Calculated properties

formula  symmetry  case  functional  remark  result
In3Au3Ni3Pd  P3m1  neutral gold vacancy (VAu) (next to 3 Au, 3 In and 5 Ni), 30-atom supercell, referenced to the pure elements  r2SCAN+rVV10  doubtful: it includes the strain energy of another functional's geometry  formation energy 1.85 eV
Sc7Co2Se2  Imm2  (010) surface, 13.8 Å film  DFT-HSE06  -  density of states within about 0.2 eV of the Fermi level 0.507 states/eV per atom
AlGaInN3  Imm2  -  DFT-PBEsol  -  lattice constant a 3.257 Å; lattice constant b 3.259 Å; lattice constant c 13.91 Å; density 5.705 g/cm³; mean distance to the nearest neighbour 1.964 Å; mean distance from In to its 4 nearest neighbours 2.132 Å
InTe  Fm-3m  -  MS-B86bl  -  density of states within about 0.4 eV of the Fermi level 0.439 states/eV per atom
(11-20)-oriented AlNbTiN surface  P-6m2  thickness t = 4.5 Å  DFT-HSE06  -  density of states within about 0.2 eV of the Fermi level 0.427 states/eV per atom
VHf3C4  Pm-3m  tungsten on the hafnium site (W_Hf), 1 out of 12  DFT-HSE06  -  density of states within about 0.4 eV of the Fermi level 0.237 states/eV per atom
PtPd5Ge8  P2/m  -  MACE-MPA-0 (machine-learned potential)  -  highest zone-centre vibration of the computed cell 217.0 cm⁻¹; energy of mixing from Pt3Ge4 and Pd3Ge4 in the R-3m structure -0.004 meV/atom
Ag4Si2TeSe5  Cm  -  HSEsol  -  calculated band gap 0.73 eV
(10-10)-oriented RuMgAs surface  P-62m  thickness t = 17.3 Å  DFT (LDA)  -  density of states within about 0.2 eV of the Fermi level 0.557 states/eV per atom
Zn5YMg7  C2  cadmium on the zinc site (CdZn) (12-fold site), 1 out of 10  PET-OMat-S (machine-learned potential)  -  substitution energy 0.07 eV
(111)-oriented Sc6Mg2N surface  Fm-3m  thickness t = 20.9 Å  GAM  -  density of states within about 0.2 eV of the Fermi level 1.178 states/eV per atom
Zr2Hf2O  P4/mmm  neutral hafnium vacancy (VHf) (14-fold site), 40-atom supercell, referenced to the pure elements  DFT-PBEsol  doubtful  formation energy 2.42 eV